First-principles data

| Crystal | Symmetry | Case | Method | Remark | Result |
|---|---|---|---|---|---|
| polar orthorhombic (Pca21) ZrO2 with Sn on 6.25% of the cation sites | - | (001) film at -2% biaxial strain, one quasi-random Zr30Sn2O64 cell, uniform polarization reversal through the tetragonal structure | r2SCAN+rVV10 | - | mean anion travel with respect to the cation sublattice 0.603 Å; path-averaged Z* per anion -2.03 e |
| a shorted capacitor of polar (Pca21) Hf0.5Zr0.5O2 (001) between W(110) electrodes | - | 8 cation planes thick, ordered alloy, bcc W strained to fit the film, abrupt single-domain model, polarization counted from cubic fluorite, with Ti in place of the metal of the electrode's first plane at its top interface | TASK on r2SCAN+rVV10 geometries | not checked against measurements; a band edge is near the Fermi level in r2SCAN+rVV10, so carriers may spill into the film; electrons in the film probably pin an interface's barrier; such voltages were far off in lab checks, mostly with the wrong sign | V_built-in (top-electrode minus bottom-electrode electron barrier, zero electric displacement) -1.20 V |
| rhombohedral Bi₂Se₃ | R-3m | substitutional H impurity at the Se site (HSe), at the 6c position, 3 × Bi at ⟨d⟩ = 2.85 Å, Δμ = 0 for every species exchanged, relative to its elemental phase | hybrid DFT (HSE06) | not checked against measurements | midgap formation energy 1.52 eV; most stable charge state with the Fermi level at midgap 1 e; E_f(q = +1, EF = E_VBM) 1.10 eV |
| interstitial O defect in the near-interface region of an amorphous Al₂O₃/monolayer MoS₂ stack | - | 0.4 Å into the monolayer MoS2 from interface 1, bonded to 1 S at charge 0, bonded to 2 Al + 1 H at charge -2 | HSE06+D3(BJ) | one site in one model; the defect moves or rebonds away from this site; its depth differs with its charge | M_tot (spin) for charge state -2 0.00 μB; nearest-neighbor distance of the O atom, to H, charge state -2 0.955 Å; intrinsic atomic orbital (IAO) partial charge of O in charge state -2 -0.82 e |
| gaseous Si(OMe)3(OtBu) | - | name: (tert-butoxy)trimethoxysilane | binary-encounter-Bethe (BEB) theory on G0W0 levels//ωB97X-D3(BJ) | this method missed its lab check | peak electron-impact TICS 30.2 Å² |
| AlGaSb₂ | P-4m2 | substitutional P impurity at the Ga site (PGa), ordered alloy | r2SCAN+rVV10 with HSE06 band edges | - | 0–0 transition energy for hole capture starting from charge state 0 0.61 eV; Franck–Condon relaxation energy on hole trapping by the 0 charge state 0.07 eV; PL band width W(300 K) for hole capture by the 0 state 0.15 eV |
| antipolar Pbca phase of HfO₂ with 12.5% Ce substitution on the cation sublattice | - | εxx = εyy = +2% referred to the polar phase's (111) plane, this phase's own lowest-energy orientation, one SQS realization, Hf₂₈Ce₄O₆₄ | HSE06 on r2SCAN+rVV10 geometries | not checked against measurements | highest occupied level relative to that of the polar Pca2_1 film, aligned at the anions -0.05 eV; CBM position referenced to the CBM of the polar Pca21 film, using anion alignment 0.02 eV |
| amorphous Ga-Zn oxide (Ga:Zn = 2:1) | - | O atom (bonded to 3 Ga at 1.90 to 1.92 Å), defect-free, quenched sample 7 | r2SCAN with semicore states | such values missed their lab check; a learned potential made the glass | ¹⁷O QCC (C_Q) 6.33 MHz |
| Ru(PF₃)₅ on the (0001) surface of ruthenium precovered with 1.9 PF₃ species per nm² | - | supercell area of 1.59 nm² | rev-vdW-DF2 | - | Bader charge on the adsorbate (net) -0.09 e; ΔWF on adsorption -0.21 eV; upper end of the adsorbate's harmonic vibrational spectrum 901 cm-1 |
| near-interface H_i at the GaAs(001)/pseudomorphic Al₀.₂₅Ga₀.₇₅As interface | - | site 0.1 Å into the GaAs layer from interface 1, +1 charge state bonded to 1 As + 1 Ga, -1 charge state bonded to 1 Ga | hybrid DFT (HSE06) | one site in one model; this method missed its lab check | a_iso (75As, atom with the most spin, q = 0) 316.0 MHz |
| clean Al(111) surface after addition of 3.6 F/nm² | - | recoil ejection of F from the surface, outermost F atom with 1 F-Al bond to the surface, 7.732 eV recoil along the outward surface normal, 0.83 nm² cell, 0 K, single trajectory | r2SCAN molecular dynamics | - | height of the F atom above its initial position at 6.33 fs 0.54 Å; height of the F atom above its initial position at 13.78 fs 1.07 Å; height of the F atom above its initial position at 21.23 fs 1.51 Å; height of the F atom above its initial position at 32.03 fs 2.03 Å; height of the F atom above its initial position at 44.91 fs 2.55 Å; height of the F atom above its initial position at 59.46 fs 3.07 Å |
| the gas-phase abstraction Cu(Me-amd) + H → Cu(CH3NC(CH3)NCH2) + H2 | - | Me-amd: N,N'-dimethylacetamidinate | ωB97M-V//ωB97X-D3(BJ) | this method missed its lab check on transition metals' reaction enthalpies | ΔH_rxn at 298 K -96.1 kJ/mol; ΔG of reaction at 100 °C and 1 bar -98.7 kJ/mol; ΔG of reaction at 200 °C and 1 bar -100.0 kJ/mol; ΔG of reaction at 300 °C and 1 bar -101.3 kJ/mol; ΔG of reaction at 400 °C and 1 bar -102.8 kJ/mol |
| β-ZrF4(100) with one added ZrF4 unit | - | reaction Zr* + 4 F* + 2 H2(g) → ZrH2F2(g) + 2 HF(g) at the added Zr atom (originally bonded to 6 F), 1.54 nm² cell | rev-vdW-DF2//r2SCAN+rVV10 | r2SCAN+rVV10 missed its lab check on which materials etch | overall ΔE per removed atom 5.89 eV |
| β-Si₃N₄ | P6₃/m | substitutional Rh impurity at the Si site (RhSi), charge state +1, free-carrier scattering neglected, defect concentration 1 × 10²⁰ cm⁻³, T = 300 K, RTA | PBEsol (partly with r2SCAN force constants) + T-matrix and Boltzmann transport | the same calculation in r2SCAN missed its lab check on dopants that give free carriers; the defect's scattering is probably a little low; may not be converged in the phonon mesh; this method makes the pure crystal's conductivity far too high | ν at 50% cumulative κL 4.0 THz; phonon mean free path Λ corresponding to a normalized cumulative thermal conductivity of 50% 44 nm |
| hexagonal La₂O₃(0001) with no adsorbed species | - | ligand transfer O* + Hacac → O-H* + acac*, which hands acac to a top La atom (originally bonded to 6 O), 1.20 nm² supercell | RPBE//r2SCAN+rVV10 | not checked against measurements | adsorption energy before reaction (negative if bound) 0.18 eV; energy of the product relative to the separated reactants -0.13 eV |
| α-quartz SiO₂(10-10) with a vicinal silanol density of 7.6 nm⁻² | - | etch step (*O)SiF3 + HF(g) → *OH + SiF4(g) (HF breaking the last Si-O back bond; once the site has reacted with 2 HF), cell area 1.31 nm² | transition-state theory on RPBE//r2SCAN+rVV10 | r2SCAN+rVV10 missed its lab check on barriers | log10 of the elementary-step rate per free surface site in s⁻¹ from the gas at p = 1 Torr and T = 25 °C -18.3; log10 of the elementary-step rate per free surface site in s⁻¹ from the gas at p = 1 Torr and T = 250 °C -9.6; log10 of the elementary-step rate per free surface site in s⁻¹ from the gas at p = 1 Torr and T = 600 °C -4.9; log₁₀ of the surface reaction rate constant k (s⁻¹) from the adsorbed state at 25 °C -11.6; log₁₀ of the surface reaction rate constant k (s⁻¹) from the adsorbed state at 250 °C -1.4 |
| clean monoclinic ZrO₂(-111) surface | - | F atom (bonded to C, and to Zr of the surface; one of 2 alike) of intact adsorbed octafluorocyclobutane, surface concentration Γ = 0.75 nm⁻² | PBEsol ΔSCF on r2SCAN+rVV10 geometries | not checked against measurements | F 1s core-level shift (CLS) from the line of F bound to C in gas-phase C₄F₈ -0.68 eV |
| gas-phase abstraction Sc(acac)3 + OH → Sc(CH3C(O)CHC(CH2)O)(acac)2 + H2O | - | acac: acetylacetonate | ωB97M-V//ωB97X-D3(BJ) | - | Eckart κ(T) for the highest transition state at T = 100 °C 1; Eckart κ(T) for the highest transition state at T = 200 °C 1; Eckart κ(T) for the highest transition state at T = 300 °C 1; Eckart κ(T) for the highest transition state at T = 400 °C 1 |
| amorphous indium gallium zinc oxide with an atomic ratio of In:Ga:Zn = 10:1:1 | - | O atom (bonded to 3 In; 3.61 Å from the defect) at an O vacancy (charge +2; the missing O was bonded to 2 In and 1 Ga; nearest metals Ga at 1.3 Å, In at 2.4 Å, In at 2.5 Å, Zn at 2.9 Å and In at 3.3 Å) | DFT (r2SCAN) | not checked against measurements; a learned potential made the glass; includes a lasting rearrangement of the glass; without the cell's charged background, about 0.2 eV higher per unit of positive charge; with the core hole its sign may differ | initial-state O 1s core-level binding energy shift relative to the O average in the defect-free film -0.39 eV; initial-state O 1s core-level binding energy shift relative to the same atom in the defect-free structure -0.18 eV |
| AlN | - | substitutional Ni impurity at the Al site (NiAl), charge -1, spin 1, about Cs symmetry, nucleus: Al with 4 N at 1.84 to 1.91 Å, 3.09 Å from the atom with the most spin, mean of 2 alike | DD-PBE0 on HSE06 geometries | - | ²⁷Al nuclear quadrupole coupling constant (NQCC) -4.55 MHz; integrated spin magnetization in the atom's Voronoi volume 0.003 electrons |
| amorphous Ga-Zn mixed oxide with a molar Ga-to-Zn ratio of 1:1 | - | O atom (bonded to 1 Ga and 2 Zn; 3.15 Å from the defect) at an O vacancy holding two H (charge 0; as two H on metals; the missing O was bonded to 1 Ga and 2 Zn; nearest metals Ga at 1.8 Å, Zn at 2.0 Å, Zn at 2.1 Å, Zn at 2.8 Å and Zn at 3.7 Å) | DFT (r2SCAN) | such values missed their lab check; a learned potential made the glass | ¹⁷O QCC (C_Q) 5.27 MHz; asymmetry parameter η of the electric field gradient tensor 0.81 |
| the reaction SiCH3* + H* → CH4* + Si* on Sc/Si-terminated ScSi(010) (axes c < a < b) | - | - | RPBE//rev-vdW-DF2 | only an estimate, as no saddle converged | activation energy relative to the separately adsorbed reactants 1.08 eV |
| single Ru adatom at a square-microfacet (A-type) step on the Zn(0001) surface | - | - | DFT-PBEsol | the same calculation in r2SCAN+rVV10 missed its lab check on metal adatoms; the adatom is metastable, as it's lower once it enters or rearranges the surface; the adatom is partly embedded, or the surface buckles under it; probably depends on the cell's size | adatom adsorption energy at the lower step edge, referenced to the isolated atom (negative if bound) -6.029 eV |
| β-Mo₂N, clean (001) surface | - | ordered monolayer of the thiol C12H26S (R-SH → RS* + ½ H2, R = dodecyl), molecular coverage 3.69 nm⁻², 2 per periodic cell | rev-vdW-DF2 | r2SCAN+rVV10's magnetism here may be an artefact | tail gauche bond count 0 per cell; mean number of adsorbate–substrate bonds 3 per molecule; mean bonding distance between sulfur in the molecule and molybdenum in the surface 2.57 Å |